## trirutile Cr2WO6
GGA-PBE results
bulk modulus: 208 GPa